Crystal	Space group	Case	Functional	Mean outward shift of the defect site's first shell of neighbours [Å]	Largest shift of a host atom [Å]
GaAlN2	P3m1	neutral aluminum vacancy (V_Al), 36-atom simulation cell	PBE	0.244	0.259
In4PAs3	R3m	neutral arsenic vacancy (V_As) (site 2 of 3), 32-atom simulation cell	PBE	-0.162	0.476
InGa3As4	P-4m2	neutral gallium antisite on the arsenic site (Ga_As) (next to 2 Ga and 2 In), 32-atom simulation cell	LDA	-0.009	0.076
Ge5Si2C	P3m1	neutral Si vacancy (next to 4 Ge), under -0.5% of biaxial strain in the (0001) plane (on the ordered crystal's own axes), 32-atom cell	LDA	-0.347	0.517
PbGeC2	P3m1	neutral Pb vacancy (site 1 of 2), 32-atom cell	PBEsol	-0.044	0.142
MgHf	R-3m	neutral magnesium vacancy (V_Mg), 32-atom simulation cell	r2SCAN	-0.032	0.061
Hf2ZrNbO8	Amm2	neutral oxygen vacancy (V_O) (site 5 of 6), 24-atom simulation cell	PBEsol	-0.055	0.384
PbSnS2	R-3m	neutral tin antisite on the lead site (Sn_Pb), 28-atom simulation cell	PBE	-0.050	0.052
GaAl2N3	P3m1	neutral nitrogen vacancy (V_N) (next to 4 Al), in-plane biaxial strain of +2%, (0001) orientation (pseudocubic {111}), 24-atom simulation cell	PBE	0.004	0.067
TaC	P6_3mc	neutral tantalum vacancy (V_Ta) (site 2 of 2), 32-atom simulation cell	r2SCAN	0.222	0.610
W4SSe7	P3m1	neutral S-on-Se antisite (site 6 of 7), 36-atom cell	PBE+D3(BJ)	-0.035	0.035
Pt10AuAlP2	Pmmm	neutral gold antisite on the platinum site (Au_Pt) (11-fold site), 28-atom simulation cell	PBE	0.034	0.107